DFT results

Calculations on N2H4* on Ir(111) at an acac precoverage of 1.9 nm⁻² (1.61 nm² cell, acac: acetylacetonate) with rev-vdW-DF2 (remark: this method missed its lab check on clean surfaces; the clean surface's cell may differ in width) yield a change in adsorption energy from the clean surface (positive if weaker) of 0.13 eV.
Calculations on O2 adsorbed on Ru(10-15) precovered with 1.2 chd per nm² (1.69 nm² cell, chd: 1,3-cyclohexadiene) with RPBE//rev-vdW-DF2 (remark: the same calculation in rev-vdW-DF2 missed its lab check on clean surfaces; an adsorbed state may be short-lived; it may split as it lands; the clean surface's cell may differ in width) yield a change in adsorption energy from the clean surface (positive if weaker) of 0.31 eV.
Calculations on SiHI2 on Si-terminated TaSi2(10-12) with 6.5 I atoms per nm² preadsorbed (1.53 nm² cell) with r2SCAN+rVV10//rev-vdW-DF2 (remark: the same calculation in rev-vdW-DF2 missed its lab check on clean surfaces; the surface itself rearranges; the layer rearranges into a higher form than its reference, and a lower one may exist; an adsorbed state may be short-lived; the search may have missed a lower arrangement of the layer) yield a change in adsorption energy from the clean surface (positive if weaker) of 1.48 eV.
Calculations on Si2Cl6 adsorbed on Si-terminated CoSi2(111) precovered with 2.7 Me-amd per nm² (1.49 nm² cell, Me-amd: N,N'-dimethylacetamidinate) with r2SCAN+rVV10//rev-vdW-DF2 (remark: the same calculation in rev-vdW-DF2 missed its lab check on clean surfaces; the layer has a lower arrangement that the search missed; the clean surface's cell may differ in width) yield a change in adsorption energy from the clean surface (positive if weaker) of -0.11 eV.
With r2SCAN+rVV10//rev-vdW-DF2, we obtain for NbBr5 on Si-terminated NbSi2(10-12) with 9.8 H atoms per nm² preadsorbed (1.53 nm² cell) (remark: the same calculation in rev-vdW-DF2 missed its lab check on clean surfaces; the surface itself rearranges; the layer rearranges into a higher form than its reference, and a lower one may exist; it may split as it lands; an adsorbed state may be short-lived) a change in adsorption energy from the clean surface (positive if weaker) of 1.47 eV.
With rev-vdW-DF2, we obtain for Si3H8 adsorbed on Ni/Si-terminated NiSi(111) precovered with 8.6 CO per nm² (1.16 nm² cell) (remark: this method missed its lab check on clean surfaces; the surface itself rearranges; an adsorbed state may be short-lived) a change in adsorption energy from the clean surface (positive if weaker) of 0.15 eV.
Calculations on adsorbed SiH2I on the Co/Si-terminated (100) surface of CoSi at a cyclopentadienyl precoverage of 1.9 nm⁻² (1.56 nm² cell) with optB88-vdW//rev-vdW-DF2 (remark: the same calculation in rev-vdW-DF2 missed its lab check on clean surfaces; the clean surface's cell may differ in width) yield a change in adsorption energy from the clean surface (positive if weaker) of 0.07 eV.
With optB88-vdW//rev-vdW-DF2, we obtain for Mo(C6H6)(CO)3* on O-precovered Mo(110), 9.1 O nm⁻² (1.75 nm² cell) (remark: the same calculation in rev-vdW-DF2 missed its lab check on clean surfaces; it may split as it lands) a change in adsorption energy from the clean surface (positive if weaker) of 0.91 eV.
With r2SCAN+rVV10//rev-vdW-DF2, we obtain for Si2Cl6 adsorbed on Si-terminated tetragonal MoSi2(112) precovered with 3.0 (Cp) per nm² (1.65 nm² cell) (remark: the same calculation in rev-vdW-DF2 missed its lab check on clean surfaces; the search may have missed a lower arrangement of the layer; the clean surface's cell may differ in width) a change in adsorption energy from the clean surface (positive if weaker) of -0.03 eV.
With rev-vdW-DF2, we obtain for AlH(CH3) on dmap-precovered Al/Ni-terminated NiAl(110) (2.4 dmap/nm²) (1.64 nm² cell, dmap: 1-dimethylamino-2-propoxide) (remark: this method missed its lab check on clean surfaces; the layer has a lower arrangement that the search missed; the clean surface's cell may differ in width) a change in adsorption energy from the clean surface (positive if weaker) of -0.60 eV.
Calculations on BH2 adsorbed on Rh(111) precovered with 1.3 hfac per nm² (1.57 nm² cell, hfac: hexafluoroacetylacetonate) with r2SCAN+rVV10//rev-vdW-DF2 (remark: the same calculation in rev-vdW-DF2 missed its lab check on clean surfaces; the slab's lower magnetic state isn't used; the clean surface's cell may differ in width) yield a change in adsorption energy from the clean surface (positive if weaker) of 0.03 eV.
With rev-vdW-DF2, we obtain for TiI4* on Si-terminated C54-TiSi2(111) with 8.8 preadsorbed CH3* per nm² (1.36 nm² cell) (remark: this method missed its lab check on clean surfaces; the surface itself rearranges; an adsorbed state may be short-lived; may include a further rebuilding of the surface; it binds differently on the clean surface) a change in adsorption energy from the clean surface (positive if weaker) of 0.88 eV.
With rev-vdW-DF2, we obtain for HF on Si-terminated Mo3Si(110) with 8.9 F atoms per nm² preadsorbed (1.35 nm² cell) (remark: this method missed its lab check on clean surfaces; the surface itself rearranges; it binds differently on the clean surface) a change in adsorption energy from the clean surface (positive if weaker) of -0.64 eV.
With optB88-vdW//rev-vdW-DF2, we obtain for the WF6 adsorbate on a tetragonal WSi2(112) slab with Si termination and a pre-existing I adlayer of 4.8 atoms nm⁻² (1.24 nm² cell) (remark: the same calculation in rev-vdW-DF2 missed its lab check on clean surfaces; it binds differently on the clean surface) a change in adsorption energy from the clean surface (positive if weaker) of 0.79 eV.
Calculations on Ti(CH3)Cl3 adsorbed on Al-terminated γ-TiAl(110) precovered with 17.5 Al per nm² (1.37 nm² cell) with optB88-vdW//rev-vdW-DF2 (remark: the same calculation in rev-vdW-DF2 missed its lab check on clean surfaces; it binds differently on the clean surface) yield a change in adsorption energy from the clean surface (positive if weaker) of 1.82 eV.